{"compound": "ordered SrZr0.5Ti0.5O3", "space_group": "#25", "method": "r²SCAN", "E_form [eV per atom]": -3.49}